[r2SCAN] Ru substituting for Al at the coincidence interface of NiAl(110) with Ru(0001), 0.93 nm² of interface per solute atom, supercell with 8:15 surface cells, rotation angle 30°, in-plane strains in Ru of -0.2% and -2.2% (remark: not checked against measurements; an idealized interface, with no sites tried inside the Ru; the conductor would break within itself first): energy to move a solute from a substitutional site in bulk NiAl to the NiAl fracture surface (negative if bound) = -0.09 eV